DFT results

At the r2SCAN level, a Ga atom (bonded to 4 O at 1.76 to 1.95 Å) in amorphous In-Ga-O with In:Ga = 1:2 (quenched, defect-free, sample ID 4) (remark: such values missed their lab check; a learned potential made the glass) shows a quadrupole interaction constant C_Q of the ⁷¹Ga nucleus of 23.2 MHz and an electric field gradient asymmetry parameter of 0.39.
At the r2SCAN level, a Ga atom (bonded to 5 O at 1.86 to 1.97 Å) in amorphous Ga-Zn-O with Ga:Zn = 2:1 (quenched, defect-free, sample ID 6) (remark: such values missed their lab check; a learned potential made the glass) shows a quadrupole interaction constant C_Q of the ⁷¹Ga nucleus of -4.6 MHz and an electric field gradient asymmetry parameter of 0.70.
According to HSE06 on r²SCAN geometries, a Ga atom (bonded to 4 O; to 5 O without the defect; 3.80 Å from the defect) at an O vacancy holding one H (charge +1; as H on metal; the missing O was bonded to 1 In and 2 Ga; nearest metals Ga at 1.7 Å, In at 2.2 Å, Ga at 2.8 Å, Ga at 3.0 Å and Ga at 3.3 Å) in amorphous In-Ga-O with In:Ga = 1:5 (remark: such values missed their lab check; a learned potential made the glass; includes a lasting rearrangement of the glass) has a quadrupole interaction constant C_Q of the ⁷¹Ga nucleus of 20.6 MHz.
According to r2SCAN, a Ga atom (bonded to 4 O; to 5 O without the defect; 2.13 Å from the defect) at an O vacancy (charge 0; the missing O was bonded to 3 Ga; nearest metals Ga at 1.7 Å, Ga at 1.7 Å, Ga at 2.1 Å, Ga at 3.1 Å and Ga at 3.2 Å) in amorphous Ga2O3 (a-Ga2O3) (remark: such values missed their lab check; a learned potential made the glass) has a quadrupole interaction constant C_Q of the ⁷¹Ga nucleus of -19.3 MHz and an electric field gradient asymmetry parameter of 0.87.
According to LAK on r²SCAN geometries, a Ga atom (bonded to 5 O; to 4 O without the defect; 2.79 Å from the defect) at an O vacancy (charge +2; the missing O was bonded to 3 Ga; nearest metals Ga at 1.5 Å, Ga at 2.0 Å, Ga at 2.8 Å, Ga at 3.0 Å and Ga at 3.4 Å) in amorphous Ga-Zn-O with Ga:Zn = 5:1 (remark: such values missed their lab check; a learned potential made the glass) has a quadrupole interaction constant C_Q of the ⁷¹Ga nucleus of -14.4 MHz.